First-principles data

gas-phase electron-impact dissociative ionization WF$_2$(OH) + e⁻ → OH⁺ + WF$_2$ + 2e⁻
functional: CCSD(T)//ωB97X-D3(BJ)
remark: not checked against measurements; a ground state's spin is unsure
E$_{th}$ (thermochemical, 0 K): 17.22 eV

bare TiN (100) substrate, C atom (bonded to 2 H, C and Ru; one of 2 alike) of intact adsorbed tricarbonyl(2,3-dimethylbutadiene)ruthenium, coverage 0.86 per nm²
functional: RPBE ΔSCF on r²SCAN+rVV10 geometries
remark: its lab check passed, but had no case like this; the hole is probably overscreened in this small cell; a charge-transfer final state, so the main line may lie higher
BE(C 1s) relative to the Fermi edge with single-line experimental calibration: 284.37 eV

O-vacancy defect near the interface between HfSiO$_4$ and Si(001), 0.4 Å into the amorphous HfSiO4 from interface 1, the upper (001) face of Si against HfSiO4, at a site bonded to 1 Hf + 1 Si
functional: DFT-HSE06
remark: one site in one model; one charge is only metastable; a lower structure may be missing; this method missed its lab check
E$_t$ − E$_v$ (+2/+1), Si: -0.03 eV
distance of the (+2/+1) trap level below E$_C$ of Si: 1.16 eV
defect level (+2/+1) above E$_V$ of a-HfSiO$_4$: 2.73 eV
(+2/+1) charge transition level below the CBM of amorphous HfSiO$_4$: 3.17 eV
E$_t$ − E$_v$ (+2/0), Si: -0.04 eV
distance of the (+2/0) trap level below E$_C$ of Si: 1.16 eV

amorphous In-Ga oxide (In:Ga = 2:1), O atom (bonded to 1 In and 2 Ga at 1.89 to 2.18 Å), defect-free, quenched sample 1
functional: LAK on r²SCAN geometries
remark: such values missed their lab check; a learned potential made the glass
C_Q (e²qQ/h) of ¹⁷O: 5.47 MHz

a-TiO$_2$ slab with 4.1 surface OH per nm², reaction O-H* + TiCl4 → O-TiCl3* + HCl, 1.46 nm² cell
functional: r²SCAN+rVV10
remark: one patch of a glass that a learned potential made
d$_{TS}$(H–Cl) of the bond formed in the reaction: 1.46 Å
d$_{TS}$(Ti–O) of the bond formed in the reaction: 1.98 Å
O–H separation at the saddle point for the bond that breaks: 1.33 Å
Ti–Cl separation at the saddle point for the bond that breaks: 3.43 Å
lower bound on the imaginary frequency of the transition state: 502 1/cm
ΔE$_{ZPE}$ of the transition state with respect to the isolated reactants: -0.09 eV

Cu$_2$O(100) with 5.6 bridging OH/nm² (model of native copper oxide), reaction C4H12NSi* + H2O → C4H13NOSi + H* at a full inhibitor layer of bis(dimethylamino)dimethylsilane (bound by SiMe2(NMe2)2 + H* → SiC4H12N* + C2H7N; 1.4 per nm²), 1.43 nm² cell, gas at 10 Pa
functional: transition-state theory on optB88-vdW//r²SCAN+rVV10
remark: r2SCAN+rVV10 missed its lab check on layers' densities and losses; with estimated vibrations
log10 of the site-normalized net reaction rate in s⁻¹ at 150 °C, with competing channels neglected: -13.6
log10 of the site-normalized net reaction rate in s⁻¹ at 250 °C, with competing channels neglected: -10.9
log10 of the site-normalized net reaction rate in s⁻¹ at 350 °C, with competing channels neglected: -9.2
log10 of the site-normalized net reaction rate in s⁻¹ at 450 °C, with competing channels neglected: -7.8

NbSi$_2$ (space group P6$_2$22, No. 180), freestanding 0.44 nm (0001) film, 2 atomic layers
functional: RPBE on rescaled r²SCAN geometries
DOS at E$_F$: 0.557 states/(eV atom)

Ga$_2$O$_3$ with an amorphous structure, Ga atom (bonded to 5 O at 1.85 to 2.15 Å), defect-free, quenched sample 1
functional: r²SCAN with semicore states
remark: such values missed their lab check; a learned potential made the glass
nuclear quadrupole coupling constant C_Q of ⁷¹Ga: 18.1 MHz

gas-phase reaction SiBr3N(CH3)2 → SiBr3NCH3 + CH3
functional: ωB97M-V//PBE0-D3(BJ)
enthalpy of reaction at 298 K: 363.6 kJ/mol

interstitial N at the coincidence interface of Al3Sc(111) with two sheets of graphene, one solute atom per 0.87 nm², matched at 3:16 surface cells, rotated by 30°, graphene strained by 1.8% and 1.8%
functional: rev-vdW-DF2
remark: the same calculation in r2SCAN missed its lab check; an idealized interface, with no sites tried inside the graphene
Rice-Wang strengthening energy per solute atom (negative if embrittling) with the solute on the graphene fracture surface: 5.52 eV

amorphous InGaZnO_x (In/Ga/Zn molar ratio 5/1/6), O atom (bonded to 2 In, 1 Ga and 1 Zn; 3.51 Å from the defect) at interstitial H (charge -1; as H on metal; nearest metals Zn at 1.6 Å, In at 2.0 Å, Zn at 3.0 Å, Ga at 3.1 Å and Zn at 3.2 Å)
functional: DFT-r2SCAN
remark: not checked against measurements; a learned potential made the glass; usually not the lowest form at this charge; without the cell's charged background, about 0.2 eV higher per unit of positive charge; with the core hole its sign may differ
ΔE$_B$(O 1s, initial state) with respect to the pristine-film O average: 0.05 eV
change in the atom's initial-state O 1s binding energy on introducing the defect: -0.01 eV

gaseous RhI3, name: rhodium triiodide
functional: CCSD(T)//ωB97X-D3(BJ)
remark: not checked against measurements; a ground state's spin is unsure; not a one-electron transition, so may not be a spectrum's first strong band; probably a little low, as the bonds to iodine come out too short
VDE of the anion: 4.14 eV

InSb (space group F$\bar{4}$3m, No. 216), substitutional S on the Sb site at the (111) intrinsic stacking fault, charge +1
functional: PBEsol on rescaled r²SCAN geometries (VASP)
remark: not checked against measurements; the reference site may not be converged; uncertain by about 0.005 eV from the potential step across the fault
dopant segregation energy at the site closest to the fault plane, taken from the side of the polar fault with the lower dopant energy, negative values meaning segregation is favored: -0.019 eV

gaseous bis(acetylacetonato)nickel (Ni(acac)2), O atom (bonded to C and Ni; one of 4 alike), isolated molecule
functional: PBEsol ΔSCF on r²SCAN+rVV10 geometries
remark: its lab check passed, but lacked some of these elements
O 1s BE (vs. E$_{vac}$, one-point calibration to experiment): 537.21 eV
O 1s BE shift from O with 2 bonded H neighbors in H$_2$O vapor: -2.69 eV

the reaction SiI3N(C(CH3)(NCH3))(CH3)* → Me-amd* + SiI3* on Si-terminated MnP-type RhSi(011) (axes b < a < c), Me-amd: N,N'-dimethylacetamidinate
functional: harmonic transition-state theory on RPBE//rev-vdW-DF2
remark: a lower, chelated state may have been missed; only an estimate, as no saddle converged; a reactant or product has no intact minimum; further bonds break past the saddle; the reactant is unbound in this method, so this means little
lg(k$_{fwd}$/s⁻¹) at 200 °C: 6.7
lg(k$_{fwd}$/s⁻¹) at 300 °C: 7.9
lg(k$_{fwd}$/s⁻¹) at 400 °C: 8.8

silicon dangling bond back-bonded to three oxygen atoms near the interface of SiO$_2$ with Si$_{0.75}$Ge$_{0.25}$(001) coherently strained to Si, 3.6 Å into the amorphous SiO2 from interface 2, total charge 0, reaction: Si-H + H2O → Si-OH + H2
functional: DFT-HSE06
remark: one path at one site in one model; an end point may not be fully relaxed; the path dips below its start; the products have a lower arrangement; not checked against measurements
reaction energy (negative = exothermic): -0.38 eV

alpha-Al2O3 (space group R-3c), C on O's site next to interstitial H, charge +3
functional: DFT-r2SCAN
remark: such values missed their lab check, which had only other elements
defect-induced change in the 2p binding energy of one aluminum atom 2.0 Å from the center of the defect (initial-state model, relative to the perfect crystal): 1.56 eV
defect-induced change in the 2p binding energy of one aluminum atom 2.3 Å from the center of the defect (initial-state model, relative to the perfect crystal): 1.55 eV
defect-induced change in the 2p binding energy of one aluminum atom 2.4 Å from the center of the defect (initial-state model, relative to the perfect crystal): 1.42 eV
defect-induced change in the 2p binding energy of one aluminum atom 2.8 Å from the center of the defect (initial-state model, relative to the perfect crystal): 1.43 eV
defect-induced change in the 2p binding energy of one aluminum atom 3.0 Å from the center of the defect (initial-state model, relative to the perfect crystal): 1.27 eV

O-site N dopant in a-InGaZnO$_4$ (3 K/ps quench), at an O site originally bonded to Ga at 1.85 Å, Zn at 1.97 Å, Zn at 2.14 Å, In at 2.21 Å
functional: HISS
remark: a learned potential made the glass; not checked against measurements, and a related check on crystals missed; a single hole may be bound too weakly; one site in one model; includes a lasting rearrangement of the glass
defect correlation energy U_eff: 0.41 eV

near-interfacial V_O defect with one N atom added, a-Al$_2$O$_3$ on a-InGaZnO$_4$, 2.5 Å into the amorphous InGaZnO4 from interface 2
functional: DFT-HSE06
remark: one site in one model; a metastable level; the glass itself may hold the carrier; includes a wider rearrangement of the stack; this method missed its lab check
defect level (+2/+1) above E$_V$ of a-InGaZnO$_4$: 2.10 eV

gaseous SeH(vinyl), name: hydrido(vinyl)selenium
functional: binary-encounter-Bethe (BEB) theory on Hartree-Fock orbitals with an ωB97M-V threshold
remark: not checked against measurements
total electron-impact ionization cross section at the peak: 9.33 Å²
electron energy at the peak of the ionisation cross section: 66 eV

bare Ru(0001) versus amorphous SiO2 with 4.1 OH per nm², initial uptake of (1-ethyl-1,4-cyclohexadiene)(ethylbenzene)ruthenium after the inhibitor butylphosphonic acid (100 Pa; a layer with a one-molecule gap in each cell wherever it stays), precursor at 10 Pa
functional: transition-state theory on r²SCAN+rVV10 (no better than guessing on published processes)
remark: this method missed its lab check on sticking probabilities; first steps on ideal surfaces, not a film's selectivity; one patch of a glass that a learned potential made; the limits are for a further step that takes 1 s or no time; the reference surface relaxed to a lower form; the slab has a lower form; this approach missed its lab check on selectivity; uptake on Ru(0001) may be too low; uptake on SiO2 is rough
lower limit of log10 of the uptake-rate ratio Ru(0001)/SiO$_2$ at 150 °C: -36.1
lower limit of log10 of the uptake-rate ratio Ru(0001)/SiO$_2$ at 250 °C: -28.6
upper bound of log_10(r_Ru(0001)/r_SiO$_2$), r = uptake rate, at 150 °C: -25.2
upper bound of log_10(r_Ru(0001)/r_SiO$_2$), r = uptake rate, at 250 °C: -21.1

hydrogen interstitial defect in a-In-Ga-O, In/Ga = 1/5, charge -1, with H bonded to Ga at 1.52 Å, In at 2.30 Å, and 2.19 Å from the nearest O
functional: DFT-r2SCAN
remark: a learned potential made the glass; this method's wavenumbers just missed their lab check
highest-frequency H vibrational mode (harmonic): 2116 1/cm
Bader charge on H: -0.39 e

amorphous SiO$_2$ surface with OH at an areal density of 4.1 nm⁻², C atom (in a molecule with no bond to the surface; bonded to 3 H and C; one of 2 alike) of intact adsorbed Hf(MeCp)2Me(OMe), coverage 0.69 per nm²
functional: PBEsol ΔSCF on r²SCAN+rVV10 geometries
remark: its lab check passed, but had no case like this; one small patch, and a learned potential made the glass; the surface is metastable, as it has a lower form
C 1s XPS binding energy referred to the vacuum level of the surface before adsorption and calibrated to a single measured peak: 290.39 eV

antipolar orthorhombic (Pbca) HfO2 with La on 12.5% of the cation sites and W on 6.25% of the cation sites, stress-free, one quasi-random Hf26La4W2O64 cell
functional: r²SCAN+rVV10
mean La charge state from Bader partitioning, positive for electron loss: 2.15 e
mean Hf charge state from Bader partitioning, positive for electron loss: 2.72 e
mean W charge state from Bader partitioning, positive for electron loss: 3.11 e
mean O charge state from Bader partitioning, positive for electron loss: -1.34 e